Zr4SnGeC2 (P-6m2) by DFT-r2SCAN → unscreened plasma energy of free electrons 4.10 eV, least unscreened plasma energy over polarisations 1.99 eV, lowest plasmon 17.64 eV, sunlight absorbed by an opaque piece 46 %, daylight through a 10 nm film 25 %, width of hyperbolic range 0.00 eV
RbCaAs (P4/nmm) by r2SCAN+rVV10 → bulk over shear modulus 2.02, longitudinal sound speed 3.54 km/s, transverse sound speed 1.93 km/s, mean sound speed 2.16 km/s, Debye temperature 197 K, minimum lattice thermal conductivity 0.39 W/(m K)
Ba2Cu3ZnF14 (C2/c) by DFT-r2SCAN → magnetic moment 0.00 μB/atom
Y8Ga3Se4S (R-3m) by DFT-r2SCAN → nearest neighbours (Y–Ga) 2.86 Å, nearest neighbours (Y–S) 2.86 Å, nearest neighbours (Y–Se) 2.91 Å